{"compound": "tetragonal MgTiCu2", "space_group": "P4/mmm, No. 123", "method": "HSE06", "magnetic moment per atom [Bohr magnetons per atom]": 0.2}